Simulation summary

formula, symmetry, theory, result
Li5Cu(PO4)2, Pm, r²SCAN, electric field gradient Vzz at Cu 4.76 ×10²¹ V/m²; EFG asymmetry (Cu) 0.74; abs(CQ) for Cu 25.3 MHz; highest zero-field quadrupole resonance frequency of the Cu nuclei 13.8 MHz
Ce7TcBr12, R-3, r2SCAN+U, electric field gradient Vzz at Tc -0.16 ×10²¹ V/m²; EFG asymmetry (Tc) 0.23; abs(CQ) for Tc 0.488 MHz; highest zero-field quadrupole resonance frequency of the Tc nuclei 0.081 MHz
Zr4FeGa, P4/mcc, r²SCAN, electric field gradient Vzz at Zr 7.29 ×10²¹ V/m²; EFG asymmetry (Zr) 0.63; abs(CQ) for Zr 31.0 MHz; highest zero-field quadrupole resonance frequency of the Zr nuclei 8.72 MHz; electric field gradient Vzz at Fe -3.29 ×10²¹ V/m²; EFG asymmetry (Fe) 0.00
C14H22CoN4O12, P-1, r2SCAN+rVV10, electric field gradient Vzz at Co -12.0 ×10²¹ V/m²; EFG asymmetry (Co) 0.11; abs(CQ) for Co 122 MHz; highest zero-field quadrupole resonance frequency of the Co nuclei 26.0 MHz